First-principles data

clean GaAs(001)-(2×4)β2, reaction GaCl3(g) → GaCl2* + Cl* (dissociative adsorption) at the two atoms of one dimer (bare As and bare As), for a top dimer in a 2.55 nm² periodic cell | transition-state theory on rev-vdW-DF2//r²SCAN+rVV10 (remark: r2SCAN+rVV10 missed its lab check on barriers) | log10 of the rate of crossing the barrier in s⁻¹ (from the gas at 1 Torr, per free site, 400 °C): -3.6 | log10 of the rate of crossing the barrier in s⁻¹ (from the gas at 1 Torr, per free site, 550 °C): -2.5 | log10 of the rate of crossing the barrier in s⁻¹ (from the gas at 1 Torr, per free site, 700 °C): -1.7 | log10 of the rate constant of crossing the barrier in s⁻¹ (from the adsorbed state, 400 °C): -2.1 | log10 of the rate constant of crossing the barrier in s⁻¹ (from the adsorbed state, 550 °C): 0.8 | log10 of the rate constant of crossing the barrier in s⁻¹ (from the adsorbed state, 700 °C): 2.8
α-cristobalite SiO2(101) at a single-silanol coverage of 4.9 groups/nm², etch step (*O)2GeF2 + HF(g) → (*O)GeF3 + *OH (HF breaking the Ge-O back bond; once the site has reacted with 1 HF; Ge in place of the reacting Si atom), 1.63 nm² surface cell | transition-state theory on HSE06-D3(BJ)//r²SCAN+rVV10 with a ωB97M-V cluster correction (remark: r2SCAN+rVV10 missed its lab check on barriers) | log10 of the rate of crossing the barrier in s⁻¹ (from the gas at 1 Torr, per free site, 25 °C): -3.6 | log10 of the rate of crossing the barrier in s⁻¹ (from the gas at 1 Torr, per free site, 250 °C): -1.2 | log10 of the rate of crossing the barrier in s⁻¹ (from the gas at 1 Torr, per free site, 600 °C): 0.1 | log10 of the rate constant of crossing the barrier in s⁻¹ (from the adsorbed state, 25 °C): -2.6 | log10 of the rate constant of crossing the barrier in s⁻¹ (from the adsorbed state, 250 °C): 3.8 | log10 of the rate constant of crossing the barrier in s⁻¹ (from the adsorbed state, 600 °C): 7.1
clean Si(001)-2×1, strained by −1.5% in its plane, reaction AsH3(g) → AsH2* + H* (dissociative adsorption) at the two atoms of one dimer (bare Si and bare Si), 2.29 nm² cell | transition-state theory on rev-vdW-DF2//r²SCAN+rVV10 (remark: r2SCAN+rVV10 missed its lab check on barriers) | log10 of the rate of crossing the barrier in s⁻¹ (from the gas at 1 Torr, per free site, 400 °C): 4.1 | log10 of the rate of crossing the barrier in s⁻¹ (from the gas at 1 Torr, per free site, 600 °C): 3.8 | log10 of the rate of crossing the barrier in s⁻¹ (from the gas at 1 Torr, per free site, 800 °C): 3.6 | log10 of the rate of crossing the barrier in s⁻¹ (from the gas at 1 Torr, per free site, 1000 °C): 3.5 | log10 of the rate constant of crossing the barrier in s⁻¹ (from the adsorbed state, 400 °C): 8.8 | log10 of the rate constant of crossing the barrier in s⁻¹ (from the adsorbed state, 600 °C): 9.7
amorphous-phase HfF4, ligand transfer F* + AlCl(CH3)2 → Cl* + AlF(CH3)2, which hands Cl to a top Hf atom (originally bonded to 6 F), 1.39 nm² surface cell | transition-state theory on rev-vdW-DF2//r²SCAN+rVV10 (remark: r2SCAN+rVV10 missed its lab check on barriers; a barrierless path may exist; a lower path may exist; much of the barrier may be the way back from a partly reacted state; one site of one small amorphous model; the products lie above the transition state) | log10 of the rate of crossing the barrier in s⁻¹ (from the gas at 1 Torr, per free site, 350 °C): 4.6